Calculated properties

PH3 adsorbed on bare GaSb(110), coverage 0.63 per nm², intact / r2SCAN+rVV10 / shortest interfacial P-Ga bond, adsorbate P to substrate Ga 2.47 angstrom / largest change in P-H bond length on adsorption -0.009 angstrom